First-principles data

[LDA] Ca2PdPtN2 (Pmmm): formation energy = -0.86 eV per atom
[AM05] NbNi2Al (P4/mmm, no. 123): density of states within about 0.2 eV of the Fermi level = 0.693 states/eV per atom, mean Fermi velocity = 4.262 10⁵ m/s
[r2SCAN] CsNaZn2P2 (P-3m1, no. 164): calculated smallest direct gap = 1.280 eV
[PBEsol] MgSn2 (C2/m, no. 12): density of states within about 0.2 eV of the Fermi level = 0.518 states/eV per atom, mean Fermi velocity = 10.55 10⁵ m/s, Drude plasma energy (mean over directions) = 9.301 eV, resistivity times mean free path, ρλ (mean over directions) = 7.601 10⁻¹⁶ Ω m²
[r²SCAN+rVV10] SnMgSe2 (P63mc, no. 186), +1.6% uniaxial strain parallel to [1-100]: calculated smallest direct gap = 1.793 eV
[MACE-MPA-0 (machine-learned potential)] LiReO4 (I-4) (remark: doubtful; without LO-TO splitting): highest zone-center phonon frequency = 989 cm⁻¹
[r2SCAN] AuGaTe2 (P1, no. 1) (remark: doubtful: it relaxed to a cell whose proportions differ from the given one's by over 8%): formation energy = -0.24 eV per atom
[r2SCAN] CdMg4S4Se (R3m, no. 160) (remark: without LO-TO splitting): highest zone-center phonon frequency = 396 cm⁻¹